Calculated properties

- AlN, nearest-neighbor B_Al–Nᵢ pair, charge +2, spin 1/2, about Cs symmetry, nucleus: Al with 4 N at 1.85 to 1.90 Å, 2.6 Å from the atom with the most spin: HSE06 (remark: the isotropic part lacks core polarization) ²⁷Al isotropic hyperfine coupling constant -3.29 MHz, ²⁷Al anisotropic hyperfine constant b (A∥ = a + 2b) 0.61 MHz
- corundum (Al₂O₃), nearest-neighbor Zn_Al–V_Al pair, charge -2, spin 1, about C1 symmetry, nucleus: Al with 6 O at 1.83 to 1.96 Å, 4.66 Å from the atom with the most spin: PBEsol on HSE06 geometries (remark: the isotropic part lacks core polarization) ²⁷Al isotropic hyperfine coupling constant -8.42 MHz, ²⁷Al anisotropic hyperfine constant b (A∥ = a + 2b) 0.52 MHz